Relaxed structures from a DFT study of the reaction O-H* + O-TiI3* → (O)2TiI2* + HI (later ligand exchange; following O-H* + TiI4 → O-TiI3* + HI; the grafted Ti is bonded to one O and one OH of the surface) on hydroxylated anatase TiO2(001), with 4.7 terminal OH per nm²

They can include metastable forms and reference structures, such as a clean host or a free molecule. Learned potentials proposed many of the starting structures, and made any amorphous part.

A slab (H11I3O78Ti37), relaxed in r2SCAN+rVV10 with the first 63 atoms held:
129
Lattice="11.3252 0 0 0 11.3252 0 0 0 27.5" pbc="T T F"
H 8.209 0.358 6
H 1.219 0.565 6.51
H 5.074 3.08 6.616
O 7.602 0.597 6.709
H 11.316 2.146 6.725
O 0.296 0.587 6.818
O 3.492 0.589 6.821
H 3.692 1.567 6.768
H 7.426 2.144 6.76
O 11.254 3.138 6.788
O 4.137 3.077 6.883
O 7.269 3.125 6.881
O 0.017 5.879 7.621
O 3.733 5.895 7.627
O 7.56 5.909 7.598
O 11.28 9.149 7.622
O 3.805 9.166 7.598
O 7.571 9.197 7.658
Ti 11.31 4.165 8.206
Ti 3.755 10.856 8.22
Ti 7.536 10.867 8.233
Ti 3.772 4.221 8.28
Ti 7.527 4.213 8.252
Ti 11.322 10.812 8.269
Ti -0.001 7.499 8.414
Ti 3.772 7.538 8.405
Ti 7.549 7.511 8.417
O 5.666 11.151 8.643
O 1.909 3.917 8.657
O 9.411 4.004 8.693
O 9.453 11.131 8.65
O 5.644 4.198 8.778
O 5.663 7.532 8.775
O 9.434 7.519 8.785
O 1.884 7.566 8.78
O 1.871 10.9 8.752
O 3.765 3.738 10.233
O 7.541 3.722 10.218
O 11.323 3.737 10.187
O 7.551 11.246 10.197
O 11.315 11.25 10.237
O 3.781 11.277 10.204
O 3.774 7.502 10.328
O 7.546 7.479 10.333
O 11.324 7.494 10.337
Ti 1.874 3.714 10.639
Ti 9.431 3.734 10.633
Ti 5.655 11.305 10.639
Ti 9.438 11.298 10.65
Ti 5.659 3.75 10.664
Ti 1.887 7.501 10.727
Ti 5.658 7.518 10.728
Ti 9.437 7.509 10.728
Ti 1.89 11.271 10.658
O 1.876 1.839 11.058
O 5.665 1.846 11.059
O 9.434 1.844 11.06
O 1.883 5.615 11.093
O 5.657 5.631 11.125
O 9.435 5.617 11.103
O 1.894 9.389 11.119
O 5.66 9.404 11.093
O 9.427 9.398 11.096
O 1.907 11.285 12.638
O 5.666 11.295 12.63
O 9.404 11.289 12.623
O 1.867 3.722 12.668
O 5.657 3.74 12.696
O 9.445 3.729 12.678
O 1.878 7.498 12.702
O 5.652 7.531 12.667
O 9.448 7.506 12.698
Ti 1.896 9.401 13.041
Ti 5.659 9.425 13.031
Ti 9.427 9.409 13.029
Ti 1.899 1.832 13.095
Ti 9.41 1.846 13.089
Ti 5.654 1.861 13.096
Ti 1.882 5.574 13.112
Ti 5.656 5.626 13.108
Ti 9.437 5.582 13.127
O 3.776 9.426 13.437
O 7.546 9.394 13.433
O 11.322 9.473 13.419
O 3.777 1.846 13.522
O 7.541 1.847 13.515
O 11.313 1.832 13.509
O 3.753 5.626 13.54
O 0.004 5.648 13.572
O 7.557 5.621 13.551
O 1.879 1.558 15.013
O 5.671 1.603 15.041
O 9.416 1.559 15.023
O 5.643 6.059 14.991
O 1.88 9.407 14.987
O 5.663 9.364 14.989
O 9.439 9.418 14.979
O 1.889 5.686 15.143
O 9.445 5.714 15.125
Ti 11.322 9.46 15.321
Ti 11.316 1.474 15.447
Ti 3.776 9.402 15.362
Ti 7.547 9.368 15.354
Ti 3.769 1.398 15.516
Ti 7.533 1.373 15.499
Ti 0.001 6.023 15.54
Ti 7.532 6.047 15.518
Ti 3.771 6.071 15.508
O 11.32 7.709 16.002
O 3.704 7.744 16.133
O 7.61 7.745 16.148
O 7.544 11.034 16.121
O 0.005 11.093 16.09
O 3.784 11.02 16.151
O 11.305 2.843 16.623
O 3.739 2.453 16.899
O 4.175 4.979 16.925
O 7.201 4.964 16.874
O 7.585 2.447 16.979
H 3.827 3.442 17.004
H 7.371 3.983 17.002
H 5.116 4.993 17.184
O 11.307 5.292 17.325
H 8.085 2.126 17.758
H 11.062 5.988 17.956
Ti 11.083 3.476 18.313
I 9.988 1.188 19.181
I 1.928 3.517 19.65
I 9.305 4.918 19.7

A slab (H10I2O78Ti37), relaxed in r2SCAN+rVV10 with the first 63 atoms held:
127
Lattice="11.3252 0 0 0 11.3252 0 0 0 27.5" pbc="T T F"
H 8.209 0.358 6
H 1.219 0.565 6.51
H 5.074 3.08 6.616
O 7.602 0.597 6.709
H 11.316 2.146 6.725
O 0.296 0.587 6.818
O 3.492 0.589 6.821
H 3.692 1.567 6.768
H 7.426 2.144 6.76
O 11.254 3.138 6.788
O 4.137 3.077 6.883
O 7.269 3.125 6.881
O 0.017 5.879 7.621
O 3.733 5.895 7.627
O 7.56 5.909 7.598
O 11.28 9.149 7.622
O 3.805 9.166 7.598
O 7.571 9.197 7.658
Ti 11.31 4.165 8.206
Ti 3.755 10.856 8.22
Ti 7.536 10.867 8.233
Ti 3.772 4.221 8.28
Ti 7.527 4.213 8.252
Ti 11.322 10.812 8.269
Ti -0.001 7.499 8.414
Ti 3.772 7.538 8.405
Ti 7.549 7.511 8.417
O 5.666 11.151 8.643
O 1.909 3.917 8.657
O 9.411 4.004 8.693
O 9.453 11.131 8.65
O 5.644 4.198 8.778
O 5.663 7.532 8.775
O 9.434 7.519 8.785
O 1.884 7.566 8.78
O 1.871 10.9 8.752
O 3.765 3.738 10.233
O 7.541 3.722 10.218
O 11.323 3.737 10.187
O 7.551 11.246 10.197
O 11.315 11.25 10.237
O 3.781 11.277 10.204
O 3.774 7.502 10.328
O 7.546 7.479 10.333
O 11.324 7.494 10.337
Ti 1.874 3.714 10.639
Ti 9.431 3.734 10.633
Ti 5.655 11.305 10.639
Ti 9.438 11.298 10.65
Ti 5.659 3.75 10.664
Ti 1.887 7.501 10.727
Ti 5.658 7.518 10.728
Ti 9.437 7.509 10.728
Ti 1.89 11.271 10.658
O 1.876 1.839 11.058
O 5.665 1.846 11.059
O 9.434 1.844 11.06
O 1.883 5.615 11.093
O 5.657 5.631 11.125
O 9.435 5.617 11.103
O 1.894 9.389 11.119
O 5.66 9.404 11.093
O 9.427 9.398 11.096
O 1.899 11.286 12.648
O 5.651 11.298 12.627
O 9.424 11.292 12.625
O 1.862 3.723 12.671
O 5.662 3.734 12.698
O 9.447 3.723 12.679
O 1.886 7.495 12.694
O 5.659 7.531 12.67
O 9.428 7.506 12.696
Ti 1.891 9.405 13.035
Ti 5.658 9.424 13.028
Ti 9.421 9.409 13.025
Ti 1.878 1.846 13.097
Ti 9.431 1.844 13.1
Ti 5.662 1.857 13.103
Ti 1.882 5.589 13.122
Ti 5.658 5.621 13.108
Ti 9.438 5.581 13.115
O 3.774 9.396 13.432
O 7.54 9.429 13.426
O 11.32 9.415 13.406
O 0.001 1.809 13.523
O 3.765 1.832 13.525
O 7.549 1.833 13.536
O 7.559 5.627 13.538
O 3.764 5.605 13.552
O 11.313 5.639 13.568
O 5.645 1.603 15.043
O 9.454 1.587 15.04
O 5.671 6.053 14.996
O 1.879 9.4 14.98
O 5.655 9.412 14.988
O 9.435 9.437 14.968
O 1.878 1.632 15.061
O 9.422 5.731 15.132
O 1.879 5.786 15.1
Ti 11.317 9.398 15.31
Ti 3.771 9.392 15.351
Ti 7.543 9.427 15.353
Ti 3.776 1.394 15.494
Ti 7.552 1.414 15.525
Ti 11.319 1.387 15.507
Ti 11.324 6.041 15.547
Ti 3.785 6.081 15.519
Ti 7.548 6.095 15.497
O 11.298 7.737 16.065
O 7.6 7.77 16.12
O 0.015 11.036 16.106
O 3.737 11.058 16.122
O 3.735 7.776 16.152
O 7.546 11.039 16.159
O 7.572 2.476 16.907
O 4.057 5.032 16.915
O 7.169 5.008 16.929
O 11.296 2.372 17.035
O 3.79 2.496 16.954
H 7.482 3.465 17.005
H 3.964 4.035 16.97
O 0.038 5.136 17.129
H 6.243 5.052 17.23
H 3.278 2.335 17.766
Ti 11.303 3.72 18.181
I 2.055 3.55 19.745
I 9.239 3.792 19.701

A slab (H10I2O78Ti37), relaxed in r2SCAN+rVV10 with the first 63 atoms held:
127
Lattice="11.3252 0 0 0 11.3252 0 0 0 27.5" pbc="T T F"
H 8.209 0.358 6
H 1.219 0.565 6.51
H 5.074 3.08 6.616
O 7.602 0.597 6.709
H 11.316 2.146 6.725
O 0.296 0.587 6.818
O 3.492 0.589 6.821
H 3.692 1.567 6.768
H 7.426 2.144 6.76
O 11.254 3.138 6.788
O 4.137 3.077 6.883
O 7.269 3.125 6.881
O 0.017 5.879 7.621
O 3.733 5.895 7.627
O 7.56 5.909 7.598
O 11.28 9.149 7.622
O 3.805 9.166 7.598
O 7.571 9.197 7.658
Ti 11.31 4.165 8.206
Ti 3.755 10.856 8.22
Ti 7.536 10.867 8.233
Ti 3.772 4.221 8.28
Ti 7.527 4.213 8.252
Ti 11.322 10.812 8.269
Ti -0.001 7.499 8.414
Ti 3.772 7.538 8.405
Ti 7.549 7.511 8.417
O 5.666 11.151 8.643
O 1.909 3.917 8.657
O 9.411 4.004 8.693
O 9.453 11.131 8.65
O 5.644 4.198 8.778
O 5.663 7.532 8.775
O 9.434 7.519 8.785
O 1.884 7.566 8.78
O 1.871 10.9 8.752
O 3.765 3.738 10.233
O 7.541 3.722 10.218
O 11.323 3.737 10.187
O 7.551 11.246 10.197
O 11.315 11.25 10.237
O 3.781 11.277 10.204
O 3.774 7.502 10.328
O 7.546 7.479 10.333
O 11.324 7.494 10.337
Ti 1.874 3.714 10.639
Ti 9.431 3.734 10.633
Ti 5.655 11.305 10.639
Ti 9.438 11.298 10.65
Ti 5.659 3.75 10.664
Ti 1.887 7.501 10.727
Ti 5.658 7.518 10.728
Ti 9.437 7.509 10.728
Ti 1.89 11.271 10.658
O 1.876 1.839 11.058
O 5.665 1.846 11.059
O 9.434 1.844 11.06
O 1.883 5.615 11.093
O 5.657 5.631 11.125
O 9.435 5.617 11.103
O 1.894 9.389 11.119
O 5.66 9.404 11.093
O 9.427 9.398 11.096
O 1.903 11.287 12.648
O 5.655 11.296 12.628
O 9.419 11.293 12.63
O 1.868 3.714 12.671
O 5.661 3.726 12.695
O 9.443 3.718 12.681
O 1.887 7.5 12.69
O 5.657 7.526 12.68
O 9.432 7.51 12.687
Ti 1.894 9.403 13.034
Ti 5.659 9.42 13.027
Ti 9.424 9.411 13.022
Ti 1.884 1.847 13.098
Ti 5.657 1.858 13.094
Ti 9.429 1.856 13.098
Ti 1.883 5.592 13.117
Ti 5.659 5.616 13.125
Ti 9.436 5.594 13.119
O 3.776 9.377 13.432
O 7.542 9.384 13.425
O 11.322 9.401 13.405
O 3.77 1.814 13.531
O 7.547 1.809 13.532
O 11.321 1.787 13.53
O 11.32 5.617 13.543
O 3.762 5.594 13.553
O 7.554 5.602 13.552
O 5.658 5.996 15.023
O 1.881 9.459 14.98
O 5.66 9.48 14.987
O 9.435 9.471 14.967
O 1.879 1.683 15.074
O 5.658 1.655 15.06
O 9.438 1.682 15.074
O 1.862 5.863 15.069
O 9.454 5.864 15.07
Ti 7.546 9.42 15.345
Ti 11.32 9.43 15.308
Ti 3.773 9.416 15.351
Ti 3.776 1.422 15.514
Ti 7.541 1.422 15.515
Ti 11.321 1.427 15.508
Ti 3.774 6.097 15.521
Ti 7.543 6.101 15.52
Ti 11.32 6.094 15.521
O 3.746 7.814 16.145
O 7.577 7.818 16.141
O 11.316 7.789 16.078
O 3.741 11.093 16.13
O 7.576 11.093 16.132
O 11.321 11.083 16.098
O 3.843 5.05 16.909
O 7.474 5.055 16.911
O 3.815 2.492 16.997
O 7.502 2.494 16.996
H 3.894 4.058 17.004
H 7.421 4.063 17.004
O 11.321 2.395 17.066
O 11.321 5.158 17.093
H 3.341 2.298 17.822
H 7.978 2.303 17.82
Ti 11.321 3.764 18.169
I 2.06 3.685 19.746
I 9.259 3.681 19.748

A slab (H10I2O78Ti37), relaxed in r2SCAN+rVV10 with the first 63 atoms held:
127
Lattice="11.3252 0 0 0 11.3252 0 0 0 27.5" pbc="T T F"
H 8.209 0.358 6
H 1.219 0.565 6.51
H 5.074 3.08 6.616
O 7.602 0.597 6.709
H 11.316 2.146 6.725
O 0.296 0.587 6.818
O 3.492 0.589 6.821
H 3.692 1.567 6.768
H 7.426 2.144 6.76
O 11.254 3.138 6.788
O 4.137 3.077 6.883
O 7.269 3.125 6.881
O 0.017 5.879 7.621
O 3.733 5.895 7.627
O 7.56 5.909 7.598
O 11.28 9.149 7.622
O 3.805 9.166 7.598
O 7.571 9.197 7.658
Ti 11.31 4.165 8.206
Ti 3.755 10.856 8.22
Ti 7.536 10.867 8.233
Ti 3.772 4.221 8.28
Ti 7.527 4.213 8.252
Ti 11.322 10.812 8.269
Ti -0.001 7.499 8.414
Ti 3.772 7.538 8.405
Ti 7.549 7.511 8.417
O 5.666 11.151 8.643
O 1.909 3.917 8.657
O 9.411 4.004 8.693
O 9.453 11.131 8.65
O 5.644 4.198 8.778
O 5.663 7.532 8.775
O 9.434 7.519 8.785
O 1.884 7.566 8.78
O 1.871 10.9 8.752
O 3.765 3.738 10.233
O 7.541 3.722 10.218
O 11.323 3.737 10.187
O 7.551 11.246 10.197
O 11.315 11.25 10.237
O 3.781 11.277 10.204
O 3.774 7.502 10.328
O 7.546 7.479 10.333
O 11.324 7.494 10.337
Ti 1.874 3.714 10.639
Ti 9.431 3.734 10.633
Ti 5.655 11.305 10.639
Ti 9.438 11.298 10.65
Ti 5.659 3.75 10.664
Ti 1.887 7.501 10.727
Ti 5.658 7.518 10.728
Ti 9.437 7.509 10.728
Ti 1.89 11.271 10.658
O 1.876 1.839 11.058
O 5.665 1.846 11.059
O 9.434 1.844 11.06
O 1.883 5.615 11.093
O 5.657 5.631 11.125
O 9.435 5.617 11.103
O 1.894 9.389 11.119
O 5.66 9.404 11.093
O 9.427 9.398 11.096
O 1.887 11.289 12.644
O 5.659 11.296 12.617
O 9.431 11.292 12.627
O 1.863 3.729 12.671
O 5.662 3.738 12.697
O 9.447 3.732 12.679
O 1.888 7.5 12.694
O 5.652 7.527 12.684
O 9.428 7.507 12.692
Ti 1.889 9.409 13.035
Ti 5.656 9.422 13.028
Ti 9.422 9.412 13.025
Ti 1.881 1.844 13.102
Ti 5.664 1.845 13.105
Ti 9.438 1.847 13.101
Ti 1.878 5.589 13.113
Ti 5.653 5.607 13.111
Ti 9.434 5.585 13.111
O 7.54 9.448 13.424
O 11.318 9.428 13.408
O 3.772 9.451 13.43
O -0.001 1.835 13.524
O 3.768 1.86 13.53
O 7.56 1.856 13.531
O 3.76 5.642 13.542
O 7.551 5.652 13.545
O 11.316 5.657 13.567
O 5.667 1.494 15.004
O 1.869 1.568 15.04
O 9.459 1.551 15.035
O 1.878 9.37 14.979
O 5.654 9.361 14.985
O 9.433 9.372 14.969
O 1.887 5.744 15.115
O 9.424 5.709 15.129
O 5.649 5.889 15.057
Ti 3.769 9.412 15.349
Ti 7.542 9.396 15.347
Ti 11.317 9.378 15.312
Ti 0 1.365 15.508
Ti 3.779 1.391 15.498
Ti 7.554 1.374 15.507
Ti 11.322 6.024 15.547
Ti 3.776 6.075 15.515
Ti 7.557 6.052 15.514
O 3.72 7.733 16.119
O 7.567 7.722 16.112
O 11.313 7.712 16.073
O 11.324 11.007 16.108
O 3.752 11.012 16.154
O 7.563 10.995 16.157
O 7.555 2.445 16.878
O 3.832 2.485 16.852
O 0.001 2.354 17.029
H 7.515 3.435 17
H 3.933 3.469 16.97
O 3.968 5.045 17.045
O 7.294 4.987 16.994
O 0.014 5.119 17.13
H 6.433 5.076 17.43
H 3.401 5.183 17.822
Ti 11.324 3.702 18.179
I 2.089 3.739 19.728
I 9.266 3.694 19.713

A slab (H10I2O78Ti37), relaxed in r2SCAN+rVV10 with the first 63 atoms held:
127
Lattice="11.3252 0 0 0 11.3252 0 0 0 27.5" pbc="T T F"
H 8.209 0.358 6
H 1.219 0.565 6.51
H 5.074 3.08 6.616
O 7.602 0.597 6.709
H 11.316 2.146 6.725
O 0.296 0.587 6.818
O 3.492 0.589 6.821
H 3.692 1.567 6.768
H 7.426 2.144 6.76
O 11.254 3.138 6.788
O 4.137 3.077 6.883
O 7.269 3.125 6.881
O 0.017 5.879 7.621
O 3.733 5.895 7.627
O 7.56 5.909 7.598
O 11.28 9.149 7.622
O 3.805 9.166 7.598
O 7.571 9.197 7.658
Ti 11.31 4.165 8.206
Ti 3.755 10.856 8.22
Ti 7.536 10.867 8.233
Ti 3.772 4.221 8.28
Ti 7.527 4.213 8.252
Ti 11.322 10.812 8.269
Ti -0.001 7.499 8.414
Ti 3.772 7.538 8.405
Ti 7.549 7.511 8.417
O 9.453 11.131 8.65
O 5.666 11.151 8.643
O 1.91 3.917 8.657
O 9.411 4.004 8.693
O 5.644 4.198 8.778
O 5.663 7.532 8.775
O 9.434 7.519 8.785
O 1.884 7.566 8.78
O 1.871 10.9 8.752
O 3.765 3.738 10.233
O 7.541 3.722 10.218
O 11.323 3.737 10.187
O 7.551 11.246 10.197
O 11.315 11.25 10.237
O 3.781 11.277 10.204
O 3.774 7.502 10.328
O 7.546 7.479 10.333
O 11.324 7.494 10.337
Ti 1.874 3.714 10.639
Ti 9.431 3.734 10.633
Ti 5.655 11.305 10.639
Ti 9.438 11.298 10.65
Ti 5.659 3.75 10.664
Ti 1.887 7.501 10.727
Ti 5.658 7.518 10.728
Ti 9.437 7.51 10.728
Ti 1.89 11.271 10.658
O 1.876 1.839 11.058
O 5.665 1.846 11.06
O 9.434 1.844 11.06
O 1.883 5.615 11.093
O 5.657 5.632 11.125
O 9.435 5.617 11.103
O 1.894 9.389 11.119
O 5.66 9.404 11.093
O 9.427 9.398 11.096
O 1.892 11.289 12.645
O 5.665 11.295 12.623
O 9.421 11.292 12.632
O 1.867 3.72 12.671
O 5.661 3.73 12.695
O 9.443 3.726 12.68
O 1.896 7.502 12.693
O 5.647 7.524 12.686
O 9.43 7.509 12.686
Ti 1.895 9.406 13.033
Ti 5.659 9.418 13.028
Ti 9.425 9.413 13.022
Ti 1.882 1.844 13.102
Ti 5.657 1.848 13.098
Ti 9.431 1.859 13.097
Ti 1.883 5.589 13.112
Ti 5.658 5.606 13.121
Ti 9.433 5.597 13.118
O 3.776 9.436 13.432
O 7.542 9.396 13.425
O 11.321 9.411 13.405
O 3.77 1.836 13.534
O 7.556 1.826 13.525
O 11.316 1.805 13.527
O 0 5.637 13.544
O 3.762 5.618 13.547
O 7.547 5.619 13.559
O 5.676 1.573 15.03
O 1.881 9.427 14.98
O 5.66 9.425 14.988
O 9.435 9.414 14.968
O 1.865 1.635 15.054
O 9.438 1.658 15.069
O 1.876 5.813 15.089
O 9.452 5.836 15.075
O 5.64 5.907 15.057
Ti 7.546 9.388 15.346
Ti 11.319 9.411 15.308
Ti 3.772 9.437 15.351
Ti 3.773 1.423 15.519
Ti 7.541 1.388 15.503
Ti 11.322 1.408 15.507
Ti 3.775 6.098 15.517
Ti 7.545 6.066 15.536
Ti 11.32 6.076 15.52
O 0.005 7.762 16.081
O 3.729 7.768 16.117
O 7.563 7.779 16.145
O 7.589 11.054 16.126
O 11.308 11.057 16.094
O 3.757 11.047 16.156
O 3.826 2.49 16.894
O 7.488 5.024 16.932
O 7.487 2.461 16.982
H 3.884 3.481 16.999
H 7.427 4.032 17.012
O 3.829 5.044 17.011
O 0.006 2.377 17.061
O 11.309 5.141 17.095
H 7.942 2.253 17.813
H 3.356 5.244 17.833
Ti 11.318 3.747 18.167
I 9.25 3.641 19.738
I 2.053 3.831 19.748

A slab (H10I2O78Ti37), relaxed in r2SCAN+rVV10 with the first 63 atoms held:
127
Lattice="11.3252 0 0 0 11.3252 0 0 0 27.5" pbc="T T F"
H 8.209 0.358 6
H 1.219 0.565 6.51
H 5.074 3.08 6.616
O 7.602 0.597 6.709
H 11.316 2.146 6.725
O 0.296 0.587 6.818
O 3.492 0.589 6.821
H 3.692 1.567 6.768
H 7.426 2.144 6.76
O 11.254 3.138 6.788
O 4.137 3.077 6.883
O 7.269 3.125 6.881
O 0.017 5.879 7.621
O 3.733 5.895 7.627
O 7.56 5.909 7.598
O 11.28 9.149 7.622
O 3.805 9.166 7.598
O 7.571 9.197 7.658
Ti 11.31 4.165 8.206
Ti 3.755 10.856 8.22
Ti 7.536 10.867 8.233
Ti 3.772 4.221 8.28
Ti 7.527 4.213 8.252
Ti 11.322 10.812 8.269
Ti -0.001 7.499 8.414
Ti 3.772 7.538 8.405
Ti 7.549 7.511 8.417
O 5.666 11.151 8.643
O 1.909 3.917 8.657
O 9.411 4.004 8.693
O 9.453 11.131 8.65
O 5.644 4.198 8.778
O 5.663 7.532 8.775
O 9.434 7.519 8.785
O 1.884 7.566 8.78
O 1.871 10.9 8.752
O 3.765 3.738 10.233
O 7.541 3.722 10.218
O 11.323 3.737 10.187
O 7.551 11.246 10.197
O 11.315 11.25 10.237
O 3.781 11.277 10.204
O 3.774 7.502 10.328
O 7.546 7.479 10.333
O 11.324 7.494 10.337
Ti 1.874 3.714 10.639
Ti 9.431 3.734 10.633
Ti 5.655 11.305 10.639
Ti 9.438 11.298 10.65
Ti 5.659 3.75 10.664
Ti 1.887 7.501 10.727
Ti 5.658 7.518 10.728
Ti 9.437 7.509 10.728
Ti 1.89 11.271 10.658
O 1.876 1.839 11.058
O 5.665 1.846 11.059
O 9.434 1.844 11.06
O 1.883 5.615 11.093
O 5.657 5.631 11.125
O 9.435 5.617 11.103
O 1.894 9.389 11.119
O 5.66 9.404 11.093
O 9.427 9.398 11.096
O 1.89 11.289 12.647
O 5.655 11.293 12.615
O 9.43 11.294 12.629
O 1.866 3.728 12.671
O 5.661 3.734 12.696
O 9.442 3.732 12.681
O 1.896 7.501 12.692
O 5.657 7.524 12.691
O 9.421 7.511 12.688
Ti 1.895 9.408 13.034
Ti 5.659 9.416 13.029
Ti 9.424 9.416 13.022
Ti 1.878 1.846 13.101
Ti 5.653 1.837 13.102
Ti 9.429 1.854 13.101
Ti 1.885 5.591 13.113
Ti 5.659 5.596 13.116
Ti 9.433 5.593 13.114
O 11.32 9.422 13.405
O 3.775 9.45 13.433
O 7.541 9.456 13.426
O 11.32 1.825 13.524
O 3.763 1.855 13.528
O 7.554 1.85 13.529
O 11.32 5.655 13.549
O 3.768 5.635 13.554
O 7.547 5.644 13.552
O 5.658 1.475 14.995
O 1.864 1.602 15.048
O 9.452 1.597 15.047
O 1.88 9.368 14.979
O 5.659 9.369 14.988
O 9.435 9.379 14.968
O 1.877 5.78 15.097
O 5.658 5.822 15.087
O 9.438 5.782 15.097
Ti 7.545 9.41 15.347
Ti 11.318 9.387 15.308
Ti 3.771 9.406 15.351
Ti 3.775 1.389 15.504
Ti 7.542 1.389 15.504
Ti 11.321 1.383 15.504
Ti 11.32 6.049 15.524
Ti 3.775 6.061 15.529
Ti 7.54 6.065 15.529
O 3.741 7.726 16.12
O 7.579 7.731 16.118
O 11.315 7.73 16.082
O 11.322 11.025 16.092
O 3.743 11.007 16.152
O 7.573 11.007 16.155
O 3.847 2.461 16.872
O 7.473 2.467 16.866
O 11.319 2.358 17.049
H 3.895 3.451 16.992
H 7.425 3.457 16.992
O 3.819 5.01 17.027
O 7.498 5.017 17.029
O 11.318 5.122 17.11
H 3.326 5.194 17.842
H 7.991 5.205 17.842
Ti 11.318 3.719 18.168
I 2.059 3.743 19.743
I 9.253 3.738 19.745
